Simulation summary

Task: estimate the LAK result for PdSn4 in #68 ([100] axis strained by +3%, remaining dimensions unchanged) (remark: doubtful).
Answer: D(E) averaged from about 0.2 eV below to about 0.2 eV above EF 0.373 states/eV per atom

Task: estimate the r²SCAN result for IrNiCu2Ag3 in Cm.
Answer: D(E) averaged from about 0.2 eV below to about 0.2 eV above EF 0.613 states/eV per atom

Q: What does HSE give for ScGaGe in #63 (constrained to the ScSiGe lattice)?
A: The D(E) averaged from about 0.2 eV below to about 0.2 eV above EF is 0.300 states/eV per atom, the VRH shear modulus G is 39.17 GPa, the Hill-averaged Young's modulus is 104.1 GPa, the Poisson's ratio (Voigt–Reuss–Hill average) is 0.329, the longitudinal acoustic velocity (polycrystalline average) is 5.099 km s⁻¹ and the transverse elastic wave velocity in the polycrystal is 2.576 km s⁻¹.

Q: What does HSE give for Mo3Co2NiSi3 in #156?
A: The D(E) averaged from about 0.2 eV below to about 0.2 eV above EF is 0.434 states/eV per atom, the elastic constant C11 is 262.1 GPa, the elastic constant C12 is 211.0 GPa, the elastic constant C13 is 165.2 GPa, the elastic constant C33 is 321.7 GPa and the elastic constant C44 is 23.20 GPa.

Task: estimate the GGA-PBEsol result for Co3Ni4 in #12.
Answer: D(E) averaged from about 0.2 eV below to about 0.2 eV above EF 1.088 states/eV per atom, spin polarization near the Fermi level -72.23 % and maximum local spin moment 1.659 μ_B

Task: estimate the PBEsol+SOC result for As in Pm-3m.
Answer: D(E) averaged from about 0.2 eV below to about 0.2 eV above EF 0.427 states/eV per atom and mean Fermi velocity ⟨vF⟩ 16.13 10⁵ m/s

Q: What does AM05 give for CoPd2NiSi4 in #6?
A: The D(E) averaged from about 0.2 eV below to about 0.2 eV above EF is 0.269 states/eV per atom.

Task: estimate the GGA-PBEsol result for CsMg2Cu2As3 in Pmmm (at 1.5 GPa).
Answer: D(E) averaged from about 0.2 eV below to about 0.2 eV above EF 0.429 states/eV per atom